CuAg5ZnO8 (space group #71) | r²SCAN | calculated E_gap 0.00 eV